Simulation summary

Formula & Symmetry & System & Method & Result \\
\hline
tetragonal CaIrAl$_4$Si$_2$ & P4/mmm & - & HSE12 & computed VBM–CBM gap 0.0 eV \\
tetragonal InAlB$_2$Sb$_4$ & I-42m & - & HSE06 & formation enthalpy 0.3 eV/atom \\
Ti5N4 & I4/m & - & PBEsol & N(E) within ~0.2 eV of E$_F$ 0.543 states/eV per atom \\
orthorhombic Fe$_2$Co$_5$ & Immm & - & MACE-MPA-0 (machine-learned potential) & lowest zone-centre optic mode frequency (negative when imaginary) 75.87 cm^-1 \\
Sc3AlN4 & P21/m & - & PET-OMAD-S (machine-learned potential) & formation enthalpy -1.9 eV/atom \\
MnFe4Pd2Ni & P4/mmm & +2.4% uniaxial strain along [100], other dimensions held & r2SCAN & N(E) within ~0.2 eV of E$_F$ 0.665 states/eV per atom; spin polarization around the Fermi energy -60.24 %; largest atomic spin magnetic moment 3.608 μB; strain energy per atom 6.231 meV atom⁻¹; σ (uniaxial, tension positive) 6.022 GPa \\
LaAgSe & P4/nmm & - & PET-MAD-S 1.6 (machine-learned potential) & lowest zone-centre optic mode frequency (negative when imaginary) 27.53 cm^-1 \\
tetragonal MgZnGeSiAs$_4$ & I-4 & -1.2% axial strain in the [110] direction & r2SCAN & strain energy per atom 0.988 meV atom⁻¹; σ (uniaxial, tension positive) -1.152 GPa \\